Simulation summary

With ωB97X-D3(BJ), we obtain for gaseous Cu(hfac)2⁻ (singlet, anion of: bis(hexafluoroacetylacetonato)copper) a minimum center–ligand bond length r(Cu–O) of 2.079 Å, a longest Cu–O distance from the central atom to a ligand of 2.103 Å, a smallest angle between two Cu–O bonds at the same Cu atom of 90 deg and a widest O–Cu–O angle of 122 deg.